1. monoclinic sodium aluminum arsenide Na<sub>2</sub>Al<sub>2</sub>As<sub>3</sub> (space group P2<sub>1</sub>/c): rSCAN theoretical band gap 1.51 eV
2. tetragonal In<sub>4</sub>Ga<sub>2</sub>Sb<sub>3</sub>As<sub>3</sub> (space group P-4m2): PBEsol energy of formation -0.12 eV/atom
3. Fe2InSi (space group P4/mmm): r²SCAN (remark: doubtful: it relaxed to a cell whose proportions differ from the given one's by over 8%; without LO-TO splitting) top optical phonon 303 cm-1
4. orthorhombic nickel vanadium oxide NiVO<sub>4</sub> (space group Imma), biaxial ε<sub>∥</sub> = -2.4%, (001) plane: HSE06 theoretical band gap 1.94 eV
5. orthorhombic dimanganese boride (space group Fddd), biaxial ε<sub>∥</sub> = +1.5%, (100) plane: r²SCAN lattice constant a 4.064 Å, lattice constant b 7.184 Å, lattice constant c 14.38 Å, density 7.640 g/cm³, mean distance to the nearest neighbour 2.114 Å, shortest distance from B to its first shell of neighbours 2.063 Å; vs lab value: unstrained Mn2B (orthorhombic, FeCrB type, Fddd): density = 7.19 g/cm³ (single crystal, X-ray diffraction)
6. UFe4Al (space group F-43m): PBEsol+SOC (remark: doubtful) net moment 0.76 μB/atom
7. trigonal CaZrN<sub>2</sub>O<sub>8</sub> (space group P-3): LDA (remark: doubtful) hole mass (harmonic mean over directions) 1.611 m_e
8. tetragonal Ba<sub>4</sub>Sn intermetallic (space group I4/m): PBEsol volume 49.2 Å³/atom